DFT results

- bare TiN(100), reaction EtSH → SEt* + H* (by S-H scission, on the surface's metal atoms; EtSH = ethanethiol), 1.16 nm² cell, gas at 10 Pa: transition-state theory on rev-vdW-DF2//r²SCAN+rVV10 (remark: this method missed its lab check on sticking probabilities; a structure isn't fully relaxed) Arrhenius activation energy of the reaction from the adsorbed state (250 °C) 0.52 eV, log10 of the rate constant of the reaction from the adsorbed state in s⁻¹ (250 °C) 8.0, log10 of the reverse rate constant in s⁻¹ (250 °C) 5.8, log10 of the reaction probability per collision (250 °C) -2.2